GFN1-xTB (tight binding) gives Si3C in P-4m2 (+1.2% equibiaxial strain in (001)) a lowest optical phonon frequency at Γ (imaginary shown as negative) of 181.2 1/cm.